First-principles data

Ni(dca)2 (NiC₄N₆) (P4₂/mnm, tetragonal)
functional: r2SCAN shifted to the HSE06 gap
static refractive index n(0): 1.70
electronic contribution to the dielectric constant: 2.88
real refractive index (589 nm): 1.72
Δn(λ → ∞): 0.462
Δn(589 nm): 0.487
νd: 39

MgPdTeO₆ (P3̄1c, trigonal)
functional: r2SCAN shifted to the HSE06 gap
static refractive index n(0): 2.21
electronic contribution to the dielectric constant: 4.89
real refractive index (589 nm): 2.31
Δn(λ → ∞): 0.250
Δn(589 nm): 0.294
νd: 16

C6H8N10O10 (P-1)
functional: r2SCAN+rVV10 shifted to the HSE06 gap
static refractive index n(0): 1.85
electronic contribution to the dielectric constant: 3.43
real refractive index (589 nm): 1.95
Δn(λ → ∞): 0.437
Δn(589 nm): 0.531
νd: 11

Pu₂NBr₃ (C2/m, monoclinic)
functional: r2SCAN+rVV10 shifted to the HSE06 gap
static refractive index n(0): 2.39
electronic contribution to the dielectric constant: 5.74
real refractive index (589 nm): 2.15
Δn(λ → ∞): 0.224
Δn(589 nm): 0.352
photon energy at which the direct absorption coefficient reaches 1 μm⁻¹: 1.80 eV

Ni3Cr10O18 (P-3)
functional: r2SCAN+U shifted to the HSE06 gap
static refractive index n(0): 2.25
electronic contribution to the dielectric constant: 5.04
real refractive index (589 nm): 2.32
Δn(λ → ∞): 0.068
Δn(589 nm): 0.079
νd: 24

Rb3PdH5 (P4/mbm)
functional: r2SCAN shifted to the HSE06 gap
static refractive index n(0): 1.75
electronic contribution to the dielectric constant: 3.08
real refractive index (589 nm): 1.81
Δn(λ → ∞): 0.026
Δn(589 nm): 0.023
νd: 18

Bi₂CuO₃(SO₄) (C2/c, monoclinic)
functional: r2SCAN shifted to the HSE06 gap
static refractive index n(0): 1.97
electronic contribution to the dielectric constant: 3.88
real refractive index (589 nm): 2.01
Δn(λ → ∞): 0.173
Δn(589 nm): 0.210
νd: 29

ZnFeSiO4·H2O (Cc)
functional: r2SCAN+U shifted to the HSE06 gap
static refractive index n(0): 1.74
electronic contribution to the dielectric constant: 3.04
real refractive index (589 nm): 1.77
Δn(λ → ∞): 0.009
Δn(589 nm): 0.010
νd: 46

CsNaPdH₂ (I4mm, tetragonal)
functional: r2SCAN shifted to the HSE06 gap
static refractive index n(0): 2.48
electronic contribution to the dielectric constant: 6.13
real refractive index (589 nm): 2.94
Δn(λ → ∞): 0.693
Δn(589 nm): 1.265
photon energy at which the direct absorption coefficient reaches 1 μm⁻¹: 1.61 eV

C₈H₁₂ClNO₂ (Cc, monoclinic)
functional: r2SCAN+rVV10 shifted to the HSE06 gap
static refractive index n(0): 1.71
electronic contribution to the dielectric constant: 2.94
real refractive index (589 nm): 1.76
Δn(λ → ∞): 0.303
Δn(589 nm): 0.349
νd: 22

SrCuTiSe₃ (Cmcm, orthorhombic)
functional: r2SCAN shifted to the HSE06 gap
static refractive index n(0): 2.87
electronic contribution to the dielectric constant: 8.22
real refractive index (589 nm): 3.17
Δn(λ → ∞): 0.434
Δn(589 nm): 0.676
photon energy at which the direct absorption coefficient reaches 1 μm⁻¹: 1.65 eV

InAl₂N₃ (Cc, monoclinic)
functional: r2SCAN shifted to the HSE06 gap
static refractive index n(0): 2.19
electronic contribution to the dielectric constant: 4.79
real refractive index (589 nm): 2.26
Δn(λ → ∞): 0.033
Δn(589 nm): 0.037
νd: 21